Computed values

harmonic transition-state theory on RPBE//rev-vdW-DF2 run on reaction Ti(N(CH3)2)Cl2* → Ti(N(CH3)2)Cl* + Cl* on Al-terminated γ-TiAl(110) (remark: may include the slab's own magnetism) finished: log10 of the forward rate constant in s⁻¹ (200 °C) = 9.0, log10 of the forward rate constant in s⁻¹ (300 °C) = 9.7, log10 of the forward rate constant in s⁻¹ (400 °C) = 10.2, log10 of the backward rate constant in s⁻¹ (300 °C, per site at unit coverages) = 11.3
transition-state theory on r2SCAN+rVV10 run on non-crystalline SiOₓ of composition x = 1.5 (Si44O66 cell), one H2O molecule, diffusion bottleneck of a single cell, in an Si7O6 ring, centered 1.92 Å from the closest atom of the guest-free glass, closest contact d(H–O) = 1.60 Å (remark: not checked against measurements; the glass is a bond-switching model; uncertain by an order of magnitude or more; a real film may be far more permeable) finished: log10 of the permeability in mol/(m s Pa) (that cell's, dilute gas, 200 °C) = -19.2, log10 of the permeability in mol/(m s Pa) (that cell's, dilute gas, 400 °C) = -18.2, log10 of the permeability in mol/(m s Pa) (that cell's, dilute gas, 900 °C) = -17.1
PBE0-D3(BJ)//ωB97X-D3(BJ) run on gas-phase DEA reaction FeBr(CO)2 + e⁻ → Fe(CO)2 + Br⁻ (remark: not checked against measurements; the double hybrid and the other functionals disagree; a ground state's spin is unsure) finished: thermochemical threshold energy at 0 K = 0.43 eV
PBEsol ΔSCF on r2SCAN+rVV10 geometries run on α-cristobalite SiO2(101) slab with single (Q3) silanols at a coverage of 4.9 nm⁻², surface O atom (bonded to Si, and to Si of the adsorbate; 0.3 Å below the adsorbate-free surface's top heavy atom) beside the adsorbed product of the step O-H* + SiH2(NHtBu)2 → O-SiH2(NHtBu)* + tBuNH2, adsorption density 0.61 nm⁻² (remark: its lab check passed, but had no case like this; the product may have lower forms) finished: core-level O 1s binding energy (from the vacuum level of the adsorbate-free surface, calibrated to one measured line) = 537.89 eV, core-level O 1s binding-energy shift (relative to the substrate's own line) = -0.05 eV
rev-vdW-DF2 run on atomic silicon adsorbed as a layer on Co/Si-terminated CoSi(100), periodic surface cell of 1.17 square nanometres (remark: not checked against measurements; at best metastable in rev-vdW-DF2) finished: mean formation energy per adsorbate (16.2 per nm², against SiH4(g) and H2(g)) = -0.29 eV
HSE06+D3(BJ)//r2SCAN+rVV10 run on Ti_4 cluster on the bare buckled-dimer Si(100) surface in its p(2×2) cell, putative global minimum, unreacted with the surface (remark: the same calculation in r2SCAN+rVV10 missed its lab check; may include a change of the surface itself; an atom lies within the surface; a much lower form may have been missed; rests on an intact structure that is metastable against reacting with the surface; the program warned about an electronic state; the flat form isn't level) finished: energy to split into adsorbed clusters of 2 and 2 atoms = 1.25 eV
r2SCAN+rVV10 run on monoclinic (P21/c) Hf0.5Zr0.5O2 with Y on 3.12% and Ga on 3.12% of cation sites and compensating vacancies on 1.56% of O sites, fully relaxed, single Hf15Zr15YGaO63 SQS finished: monoclinic angle = 99.2 degrees, volume per cation site = 34.72 Å³
CCSD(T)//ωB97X-D3(BJ) run on gas-phase dissociation Si2 → Si + Si, parent molecule: disilicon (remark: not checked against measurements) finished: bond dissociation energy at 0 K = 3.21 eV
r2SCAN run on N_O defect in amorphous InGaZnO4 with a low mass density of 5.24 g cm⁻³, O site, originally CN = 3 with r(O–Ga) = 1.86, 1.88 Å and r(O–Zn) = 2.04 Å, E_C − E_F = 0, w.r.t. ½N2 and ½O2 (remark: a learned potential made the glass; not checked against measurements, and a related check on crystals missed; one site in one model) finished: formation energy (charge +1) = 5.43 eV, formation energy (charge -1) = 3.91 eV
ωB97X-D3(BJ) run on gaseous W(CO)(NO), name: carbonyl(nitrosyl)tungsten finished: Hirshfeld charge on the W atom = 0.39 e, Hirshfeld charge on the carbonyl ligand = -0.16 e, Hirshfeld charge on the nitrosyl ligand = -0.23 e, Hirshfeld spin population on the W atom = 1.23, Hirshfeld spin population on the carbonyl ligand = -0.03, Hirshfeld spin population on the nitrosyl ligand = -0.20
B2GP-PLYP-D3(BJ)//ωB97X-D3(BJ) run on O atom loss from gaseous HCOCl to form CHCl (remark: not checked against measurements; a ground state's spin is unsure) finished: bond dissociation energy at 0 K = 7.76 eV
r2SCAN run on amorphous indium gallium zinc oxide with an atomic ratio of In:Ga:Zn = 10:1:1, H atom (neighbours In at 1.87 Å (which has 4 O), In at 1.95 Å (4 O); nearest O at 2.76 and 2.82 Å) at an O vacancy holding one H (charge 0; as H on metal; the missing O was bonded to 4 In; nearest metals In at 1.9 Å, In at 2.3 Å, Zn at 2.6 Å, In at 2.8 Å and In at 2.9 Å) (remark: a learned potential made the glass; it may ionize in a larger cell; this form is never the stable one in HSE06) finished: net s spin on the atom (in its PAW sphere) = 0.008 electrons